Q: What does PET-OMat-S (machine-learned potential) give for N5 Nb1 Zr4 in C2/m?
A: The heat of formation is -1.65 eV/atom.